First-principles data

r2SCAN run on ScHfV₂Si₂ in #107 finished: max. atomic moment = 0.91 μ_B, Js = 0.00 T, magnitude of the spin polarization at the Fermi level = 0.0 %, energy of the lowest non-ferromagnetic order relative to the ferromagnetic state = -17 meV per magnetic atom
HSE06 run on Mg3ZnO4 in Cmmm finished: calculated minimum direct energy gap = 5.34 eV